Rb2B2S5 [Pnma, orthorhombic] by r²SCAN+rVV10 -> first-neighbor distance r(B–S) 1.76 Å, first-neighbor distance r(Rb–S) 3.28 Å
ScMnIn5 [P4/mmm, tetragonal] by DFT-r2SCAN -> first-neighbor distance r(Mn–In) 2.78 Å, minimum In–In interatomic distance 3.07 Å, first-neighbor distance r(Sc–In) 3.16 Å
BaGeSe2 [Pmc21] by r²SCAN+rVV10 -> first-neighbor distance r(Ge–Se) 2.40 Å, first-neighbor distance r(Ba–Se) 3.22 Å
Sc4Co2Ir [R-3m, rhombohedral] by DFT-r2SCAN -> first-neighbor distance r(Sc–Co) 2.68 Å, first-neighbor distance r(Sc–Ir) 2.75 Å
Ti6GaSn [Amm2, orthorhombic] by DFT-r2SCAN -> minimum Ti–Ti interatomic distance 2.77 Å, first-neighbor distance r(Ti–Ga) 2.82 Å, first-neighbor distance r(Ti–Sn) 2.84 Å
Na4PuO5 [I4/m, tetragonal] by DFT-r2SCAN -> first-neighbor distance r(Pu–O) 2.00 Å, first-neighbor distance r(Na–O) 2.33 Å
Li2CeAcSe4 [P2/m, monoclinic] by r²SCAN+rVV10 -> first-neighbor distance r(Li–Se) 2.88 Å, first-neighbor distance r(Ce–Se) 2.98 Å, first-neighbor distance r(Ac–Se) 3.07 Å
Tm2YIn3Te6 [C2/m] by r²SCAN+rVV10 -> first-neighbor distance r(Tm–Te) 3.04 Å, first-neighbor distance r(Y–Te) 3.08 Å, first-neighbor distance r(In–Te) 3.36 Å
AgNiSe2 [R-3m, rhombohedral] by DFT-r2SCAN -> first-neighbor distance r(Ni–Se) 2.47 Å, first-neighbor distance r(Ag–Se) 2.83 Å
Cr2CoNi3 [P2/c] by DFT-r2SCAN -> first-neighbor distance r(Cr–Co) 2.47 Å, first-neighbor distance r(Cr–Ni) 2.47 Å, minimum Ni–Ni interatomic distance 2.48 Å
Sr3MoN4 [C2/c] by DFT-r2SCAN -> first-neighbor distance r(Mo–N) 1.85 Å, first-neighbor distance r(Sr–N) 2.48 Å
Ca2Al2Ge3 [C2/m] by DFT-r2SCAN -> minimum Ge–Ge interatomic distance 2.44 Å, first-neighbor distance r(Al–Ge) 2.54 Å, first-neighbor distance r(Ca–Ge) 3.00 Å
TlO(OH) [Pmn21] by DFT-r2SCAN -> first-neighbor distance r(O–H) 1.01 Å, first-neighbor distance r(Tl–O) 2.21 Å
Fe3Co4 [R3m, rhombohedral] by DFT-r2SCAN -> first-neighbor distance r(Fe–Co) 2.42 Å, minimum Co–Co interatomic distance 2.44 Å
YMg2Bi2 [P-3m1, trigonal] by r²SCAN+rVV10 -> first-neighbor distance r(Mg–Bi) 2.87 Å, first-neighbor distance r(Y–Bi) 3.25 Å
LiTl2IrCl6 [P-3m1, trigonal] by r²SCAN+rVV10 -> first-neighbor distance r(Ir–Cl) 2.35 Å, first-neighbor distance r(Li–Cl) 2.50 Å, first-neighbor distance r(Tl–Cl) 3.30 Å
PuGa6 [P4/nbm, tetragonal] by DFT-r2SCAN -> minimum Ga–Ga interatomic distance 2.43 Å, first-neighbor distance r(Pu–Ga) 3.17 Å
Rh3Te2 [P2_1/m, monoclinic] by DFT-r2SCAN -> first-neighbor distance r(Rh–Te) 2.53 Å
YRu2RhB [P4/mmm, tetragonal] by DFT-r2SCAN -> first-neighbor distance r(Rh–B) 2.08 Å, first-neighbor distance r(Ru–B) 2.09 Å, first-neighbor distance r(Y–Ru) 2.95 Å
BiMg2HfO6 [R3, rhombohedral] by DFT-r2SCAN -> first-neighbor distance r(Hf–O) 2.04 Å, first-neighbor distance r(Mg–O) 2.04 Å, first-neighbor distance r(Bi–O) 2.20 Å
Zn2GaO2N [Cmc2_1, orthorhombic] by DFT-r2SCAN -> first-neighbor distance r(Ga–N) 1.89 Å, first-neighbor distance r(Ga–O) 1.91 Å, first-neighbor distance r(Zn–N) 1.95 Å
Y5RhSe4 [I4/mmm, tetragonal] by DFT-r2SCAN -> first-neighbor distance r(Y–Rh) 2.65 Å, first-neighbor distance r(Y–Se) 2.89 Å
W2Cr3Si [R-3m] by DFT-r2SCAN -> minimum Cr–Cr interatomic distance 2.36 Å, first-neighbor distance r(Cr–Si) 2.42 Å, first-neighbor distance r(W–Si) 2.77 Å
TlCeBr6 [R-3, rhombohedral] by r²SCAN+rVV10 -> first-neighbor distance r(Ce–Br) 2.80 Å, first-neighbor distance r(Tl–Br) 2.90 Å
TiV3Al2 [P4/nmm] by DFT-r2SCAN -> minimum V–V interatomic distance 2.61 Å, first-neighbor distance r(Ti–V) 2.64 Å, first-neighbor distance r(V–Al) 2.70 Å, first-neighbor distance r(Ti–Al) 2.73 Å
Hf6AlSn2 [P-62m, hexagonal] by DFT-r2SCAN -> first-neighbor distance r(Hf–Al) 2.69 Å, first-neighbor distance r(Hf–Sn) 2.93 Å
TlCu(SeO4)(OH) [P21/m] by r²SCAN+U -> first-neighbor distance r(H–O) 0.97 Å, first-neighbor distance r(Se–O) 1.63 Å, first-neighbor distance r(Cu–O) 1.92 Å, first-neighbor distance r(Tl–O) 2.64 Å
Ba2Ni2Ga [C2/c, monoclinic] by DFT-r2SCAN -> minimum Ni–Ni interatomic distance 2.41 Å, first-neighbor distance r(Ni–Ga) 2.42 Å, first-neighbor distance r(Ba–Ni) 3.22 Å
W3Rh2Ir3 [Immm, orthorhombic] by DFT-r2SCAN -> first-neighbor distance r(W–Rh) 2.68 Å, first-neighbor distance r(W–Ir) 2.72 Å, minimum Ir–Ir interatomic distance 2.73 Å
RhIrZnIn [F-43m] by DFT-r2SCAN -> first-neighbor distance r(Ir–Zn) 2.69 Å, first-neighbor distance r(Rh–In) 2.69 Å, first-neighbor distance r(Rh–Zn) 2.69 Å
KErSnCl6 [P312, trigonal] by r²SCAN+rVV10 -> first-neighbor distance r(Er–Cl) 2.61 Å, first-neighbor distance r(Sn–Cl) 2.83 Å, first-neighbor distance r(K–Cl) 3.10 Å
Ca4RhPd2 [R-3m, rhombohedral] by DFT-r2SCAN -> first-neighbor distance r(Ca–Pd) 2.92 Å, first-neighbor distance r(Ca–Rh) 2.95 Å